Computed values

PET-OMat-S (machine-learned potential) predicts that PtPdNi2Ge4 (space group Pm) has a volume of 15.3 Å³ per atom.
SCAN gives V (space group Im-3m) (at 7.5 GPa) a density of states within about 0.2 eV of the Fermi level of 1.623 states/eV per atom and a mean Fermi velocity of 4.270 10⁵ m/s.
GGA-PBE gives CoPdSi2 (space group P21) (+1.6% biaxial strain in the (001) plane) a longest distance from Co to its first shell of neighbours of 2.941 Å and a strain normal to the (001) plane of -1.896 %.
r²SCAN predicts that Tl4MnF7 (space group I-4m2) has a net magnetic moment of 0.00 μB per atom.
PET-OMAD-S (machine-learned potential) predicts that ordered Mg<sub>0.75</sub>Zn<sub>0.25</sub>S (space group R-3m) (at 6 GPa) has a volume of 15.9 Å³ per atom.
GGA-PBE gives KLaZrTiO6 (space group P2/m) (at 6 GPa) a volume of 12.8 Å³ per atom.
HSE gives Al2PSb (space group P-4m2) (-2.4% uniaxial strain along [100]) a calculated smallest direct gap of 1.055 eV.
GGA-PBEsol gives RuSnBa<sub>2</sub>O<sub>6</sub> (space group C2/m) (remark: doubtful: it includes the strain energy of another functional's geometry) a formation energy of -1.91 eV per atom.